DFT results

Within HSE06, triclinic Mn$_3$S$_2$Se$_2$ (P-1) is found to have a computed least direct gap of 0.45 eV.